Calculated properties

Compound; Case; Theory; Remark; Reaction energy of putting back the most weakly held molecule [eV]
dried amorphous SiO2, with strained, exposed Si and 1.4 free OH per nm²; full inhibitor layer of aniline (bound by aniline → C6H6N* + H*, opening a bond of the surface), 1.45 nm² cell, 1.4 molecules per nm²; HSE06-D3(BJ)//r2SCAN+rVV10; "r2SCAN+rVV10 missed its lab check on layers' densities and losses; one more molecule would fit; one patch of a glass that a learned potential made; sensitive to the site; the layer with a gap isn't in its best packing; the slab has a lower form"; -3.19